* Li$_4$SiO$_4$ (space group P$\bar{4}$3m): HSE computed E$_g$^dir 7.98 eV, crystallographic density D$_x$ 2.61 g/cc, decomposition energy ΔE$_d$ (compound minus competing phases) 188 meV atom⁻¹; vs experiment: Li4SiO4 (orthorhombic): density = 2.33 g/cm³